Within LDA, Zr6In2N in No. 123 (remark: doubtful: it includes the strain energy of another functional's geometry) is found to have a formation enthalpy of -0.76 eV per atom.
Li2PbF6 in No. 162 was studied in r2SCAN, where its formation enthalpy equals -2.66 eV per atom.
Within PBEsol, NaLi3O4 in No. 2 (P-1 order with 56% unlike pairs) (remark: doubtful: a label or description may not fit the structure that was computed) is found to have a formation enthalpy of -1.35 eV per atom.
MoWS2Te2 in No. 187 was studied in PET-OMat-S (machine-learned potential) (remark: doubtful: it includes the strain energy of another functional's geometry), where its formation enthalpy equals -0.47 eV per atom.
Within r2SCAN, MnIr2In4 in No. 166 (remark: not the ground state) is found to have a formation enthalpy of -0.28 eV per atom.
Within rSCAN, Cs4RuO4 in No. 12 (remark: doubtful: it includes the strain energy of another functional's geometry) is found to have a formation enthalpy of -1.34 eV per atom.
Within MACE-MPA-0 (machine-learned potential), CaGeS2O8 in No. 166 is found to have a formation enthalpy of -1.77 eV per atom.
Within r2SCAN, Sn3Si3N8 in No. 5 (remark: doubtful: two programs disagree under PBEsol) is found to have a formation enthalpy of -0.46 eV per atom.
Within PBEsol, PuTl3 in No. 221 is found to have a formation enthalpy of -0.19 eV per atom.
Cd6LaSc in No. 123 was studied in PET-OMAD-S (machine-learned potential), where its formation enthalpy equals -0.22 eV per atom.
FeCoSe in No. 164 was studied in rev-vdW-DF2, where its formation enthalpy equals -0.04 eV per atom.
SrAg2GeS3Se in No. 4 was studied in PBEsol, where its formation enthalpy equals -0.73 eV per atom.